First-principles data

Within r2SCANh, lead yttrium fluoride (Pb4Y3F17) in R-3 is found to have a magnetization M of 0.00 Bohr magnetons per atom.
NH4I in P-43m was studied in DFT (r2SCAN), where its magnetization M equals 0.00 Bohr magnetons per atom.
Within DFT (r2SCAN), iridium palladium phosphide (Ir4Pd2P3) in I4/mmm is found to have a magnetization M of 0.00 Bohr magnetons per atom.
Within r2SCAN+U+rVV10, nickel indium chloride (NiInCl3) in I4/mcm is found to have a magnetization M of 0.00 Bohr magnetons per atom.